We ran r²SCAN on V_O + 2 F near the a-Al₂O₃/a-InGaZnO₄ interface (5.1 Å from interface 1 on the amorphous Al₂O₃ side) (remark: one site in one model; a nearby site is lower; a lower state of another sort isn't counted; a lower structure may be missing; not checked against measurements) and found that its BE (positive if bound) vs. 2 separate interstitial F 4.2 Å into a-Al₂O₃, E_F set at the a-InGaZnO₄ VBM is 2.61 eV, its BE (positive if bound) vs. 2 separate interstitial F 4.2 Å into a-Al₂O₃, E_F at the a-InGaZnO₄ gap centre is 2.61 eV and its E_bind (>0 if bound) with respect to 2 separate F_i at 4.2 Å inside a-Al₂O₃, E_F at the a-InGaZnO₄ conduction-band minimum is 2.61 eV.